crystal	case	theory	remark	result
gaseous InMe(NC4H8)	name: methyl(pyrrolidino)indium	ωB97M-V//ωB97X-D3(BJ)	not checked against measurements	AIE 6.01 eV
gaseous GaH2(NHMe)	name: dihydrido(methylamido)gallium	B2GP-PLYP-D3(BJ)//ωB97X-D3(BJ)	not checked against measurements	AIE 8.39 eV
gaseous WCl2(OH)	name: dichloro(hydroxo)tungsten	CCSD(T)//ωB97X-D3(BJ)	not checked against measurements; a ground state's spin is unsure	AIE 7.69 eV; adiabatic electron affinity 1.36 eV; negative-ion vertical detachment energy 1.44 eV
gaseous CHBr3	name: tribromomethane	CCSD(T)//ωB97X-D3(BJ)	not checked against measurements	adiabatic ionization energy (rearranged cation) 10.19 eV; adiabatic electron affinity 1.06 eV; negative-ion vertical detachment energy 2.69 eV
gaseous B(NH2)	name: amidoboron	PBE0-D3(BJ)//ωB97X-D3(BJ)	not checked against measurements	AIE 8.78 eV
gaseous Zn(NEt2)	name: (diethylamido)zinc	B2GP-PLYP-D3(BJ)//ωB97X-D3(BJ)	not checked against measurements; the ion is at best metastable	AIE 7.10 eV
gaseous C2H4Cl3Si2 (SMILES Cl[Si]1C[Si](Cl)(Cl)C1)	-	ωB97M-V//ωB97X-D3(BJ)	not checked against measurements	adiabatic ionization energy (rearranged cation) 7.09 eV
gaseous TaCl4(dmp)	name: tetrachloro(3-dimethylaminopropyl)tantalum	PBE0-D3(BJ)//ωB97X-D3(BJ)	not checked against measurements; the ion is at best metastable	AIE 8.07 eV